Calculated properties

DD-RSH-CAM run on LiBO2 (I-42d), O vacancy (remark: further charges may be stable) finished: transition level ε(2+/0) measured from the VBM = 6.09 eV, transition level ε(2+/0) measured down from the CBM = 5.60 eV
r²SCAN run on CaAl4O7 (C2/c), self-trapped electron (remark: no self-trapped carrier was found) finished: energy gain of the trapped state over the delocalized state = 0.00 eV